DFT results

We ran DFT (PBEsol) on ScZnInO4 in Imma, #74 (remark: doubtful) and found that its reciprocal of the direction-averaged inverse hole effective mass is 3.201 m₀.
When AgZnAsS4 in I-4 is calculated with DFT (PBEsol), the reciprocal of the direction-averaged inverse hole effective mass is 1.211 m₀, the shear modulus (VRH average) is 22.86 GPa, the Young's modulus (Voigt–Reuss–Hill average) is 57.36 GPa, the elastic stiffness coefficient c11 is 57.76 GPa and the elastic stiffness coefficient c12 is 29.91 GPa.